First-principles data

When CdZn2O3 (space group P3m1) is calculated with MACE-MPA-0 (machine-learned potential), the mean atomic volume is 13.8 A^3/atom.